DFT results

When the elementary step SiI₂OCH₃(ad) → CH₃O(ad) + SiI₂(ad) on HfSi(210) terminated by Si atoms (axis order b < c < a) is calculated with optB88-vdW//rev-vdW-DF2 (remark: not checked against measurements), the reaction energy (each species adsorbed separately) is -0.10 eV.